DFT results

r2SCAN with semicore states predicts that an O atom (bonded to 2 In, 1 Ga and 1 Zn at 1.94 to 2.38 Å) in amorphous mixed oxide of indium, gallium and zinc in the atomic proportions 4:2:3 (quenched structure 4, no defects) (remark: such values missed their lab check; a learned potential made the glass) has a ¹⁷O quadrupolar coupling constant C_Q of 3.24 MHz.

PBEsol gives orthorhombic antipolar HfO2 (space group No. 61, Pbca) containing zirconium on 75% of its cation sites (zero pressure, one Zr24Hf8O64 SQS) (remark: not checked against measurements) a ΔE relative to the polar Pca2_1 phase of -12.6 meV per formula unit.

ωB97M-V//ωB97X-D3(BJ) predicts that formation of the O⁺ fragment ion from gaseous TaOCl2⁺ by neutral loss of TaCl2 (remark: not checked against measurements; a ground state's spin is unsure) has a 0 K dissociation energy of 13.09 eV.

optB88-vdW//PBE0-D3(BJ) gives the gas-phase reaction Hf(N(CH3)2)3Cp → HfH(N(CH3)2)2Cp + CH3NCH2 (remark: not checked against measurements) a reaction enthalpy at 298 K of 175.7 kJ mol⁻¹.

r2SCAN-D4//ωB97X-D3(BJ) gives the gas-phase dissociative ionization e⁻ + ZrI2 → ZrI + I⁺ + 2 e⁻ (remark: not checked against measurements; includes a large, rough spin-orbit shift; a ground state's spin is unsure) a thermochemical threshold at 0 K of 14.19 eV.

r2SCAN+rVV10 predicts that a lone Ru adatom at a B step of Ru(0001) whose edge carries Co in every third site, the step having a triangular microfacet (remark: the program warned about an electronic state; functionals disagree on its spin; the added element's arrangement is assumed) has a ΔE(terrace → step foot) of -0.569 eV.

r2SCAN predicts that interstitial O in a stack of amorphous Al2O3 between Mo(110) electrodes with 6.2 more O per nm² (3.3 Å inside the electrode from interface 1, 8.9×10¹³ per cm²) (remark: one site in one model; only its sign was checked against measurements) has an electron barrier shift (positive for an increase in effective work function) of 0.01 eV.

r2SCAN+rVV10 gives H2 adsorbed on Mo(CO)6-treated amorphous TiO2 (4.1 OH/nm², Mo(CO)5 adsorbed, CO released) (1.46 nm² surface unit cell) (remark: one patch of a glass that a learned potential made) a shift in the slab cell's dipole moment caused by adsorption (positive end towards vacuum counted as positive) of 0.00 e Å, a zero-point energy correction to the adsorption energy of 0.05 eV and a ΔS_ads^harm at 250 °C, 1 bar of -66 J/(mol K).

HSE06 predicts that near-interface regular oxygen atom, a-SiO2 on a-InGaZnO4, model no. 2 (1.3 Å into the amorphous InGaZnO4 from interface 2, total charge +1, reaction: O-H → H on another O, sought towards the channel's middle) (remark: one path at one site in one model; not checked against measurements) has a forward activation energy of 1.36 eV, a reverse activation energy of 0.33 eV and a reaction energy, ΔE of 1.03 eV.

r2SCAN-D4/SMD//B3LYP-D4 gives the aqueous oxidation of the Si-Si bond of SiH(SiH3)2-SiH3 (a cluster model of silicon) by ClO⁻ (3 further explicit waters, etchant at 1 mol/L, one-step oxidation) (remark: this method missed its lab check) a Gibbs free energy of activation ΔG‡ at 25 °C for the greatest climb from the reactants or any previously reached minimum of 37.8 kJ mol⁻¹ and a log10(k_Eyring/s⁻¹) per bond at 25 °C with 1 mol/L etchant of 6.2.

r2SCAN predicts that wurtzite AlN with Y on 33.3% of the cation sites ((0001) film at 0% biaxial strain, one quasi-random Al32Y16N48 cell) (remark: the same calculation in r2SCAN+rVV10 missed its lab check) has an electromechanical coupling coefficient k_t² of 13.0 %.

PBEsol on r2SCAN geometries gives one impact of a neutral 50 eV Ar atom on fluorinated monoclinic HfO2(-111) surface with 18.3 F atoms per nm² (incident along the normal, on a line that passes 1.14 Å from F 1.0 Å above the top and 1.30 Å from Hf 0.5 Å below the top, slab at 0 K, at the moment of the greatest force on the projectile) (remark: not checked against measurements; one trajectory, not a mean) an E_pot relative to the resting slab plus the isolated projectile of 20.70 eV.

transition-state theory with Eckart tunneling on PBE0-D3(BJ)//ωB97X-D3(BJ) predicts that the oxidative addition CuCl(g) + CH4(g) → CuH(CH3)Cl(g) (remark: the same calculation in ωB97M-V missed its lab check on rates; needs a change of spin, so may be far slower; may be far slower at low pressure; a path in another spin may be far faster) has a triplet-channel log₁₀[k∞(100 °C)/(cm³ molecule⁻¹ s⁻¹)] of -54.9, a triplet-channel log₁₀[k∞(200 °C)/(cm³ molecule⁻¹ s⁻¹)] of -45.5, a triplet-channel log₁₀[k∞(300 °C)/(cm³ molecule⁻¹ s⁻¹)] of -39.3 and a triplet-channel log₁₀[k∞(400 °C)/(cm³ molecule⁻¹ s⁻¹)] of -34.9.

PBEsol predicts that a single copper adatom on Mo(110) whose surface layer is a quarter Zr (remark: not checked against measurements; the added element's arrangement is assumed) has an adatom migration barrier for hopping in the most favourable direction of 0.684 eV.

r2SCAN+rVV10 predicts that Ca/Zr co-substituted wurtzite AlN with cation-site fractions of 8.33% Ca and 8.33% Zr ((0001) film, biaxial strain ε = -2%, one Al40Ca4Zr4N48 quasirandom cell, no domain walls) (remark: not checked against measurements) has a C11 of 351 GPa, a C12 of 159 GPa, a C13 of 122 GPa, a C33 of 336 GPa and a C44 of 88 GPa.

B2GP-PLYP-D3(BJ)//ωB97X-D3(BJ) predicts that the gas-phase DEA pathway from ZnF(OH) to the fragment anion OH⁻ and its neutral counterpart ZnF (remark: not checked against measurements) has a thermochemical threshold at 0 K of 2.36 eV.